First-principles data

## GaHf3N2 (P63/mmc), (0001) facet
RPBE results
remark: on the Hf side of (0001), nearest to Hf
barrier to splitting gaseous N2 in RPBE: 0.02 eV

## CuMnRbTe2 (I-4m2)
r2SCAN+rVV10 results
energy of formation: -0.73 eV per atom

## thallium antimony ditelluride (R-3m)
HSE06 hybrid DFT results
energy of formation: -0.24 eV per atom

## Cd2RuTm2 (I4/mmm)
r2SCAN meta-GGA results
density: 10.20 g/cm³
energy above competing phases: -6 meV/atom
states at Fermi level: 0.38 per eV per atom

## As4CdIn4Se (R3m), wavelength: 1550
HSE06 with independent particles results
electronic permittivity by independent particles on HSE06's bands: 9.18

## CuMg2Nb2O8 (C2/c)
r2SCAN meta-GGA results
largest atomic moment: 0.70 μB
magnetisation: 0.00 T
lead of parallel spins over the best other order: -4 meV per magnetic atom

## Bi2In2Te5 (P-3m1)
r2SCAN+rVV10 results
net moment: 0.00 μB per atom

## NiWO4 (P2/c), u: Ni 0.9
r2SCAN+U with 0.9 eV on Ni results
overpotential of oxygen evolution: 0.81 V
free energy of the step from OH to O: 2.04 eV
free energy of adsorbed OH: 1.84 eV

## Al31BP16Sb16 (C2)
HSEsol results
volume: 23.7 Å³ per atom

## InS3Sc (Cmc21), (010) facet
r2SCAN+rVV10 results
ionization potential: 6.74 eV

## La2MgPd2 (P4/mbm), neutral Pd vacancy, Pd-rich
r2SCAN meta-GGA results
defect formation energy: 1.75 eV

## Cu2BeGeTe4 (I-4), (213) surface
r2SCAN+rVV10 results
remark: may be polar
surface energy: 0.61 J/m²